DFT results

Co7 Ru5 (P6̄m2, #187), Fe_Co defect (site 2 of 4), dopant: Fe, 14.3%
functional: r²SCAN
lattice parameter along the a axis: 2.636 Å
c lattice constant: 24.36 Å
avg. dopant–NN distance (12 neighbors): 2.545 Å
relative change in volume per atom: 0.992 %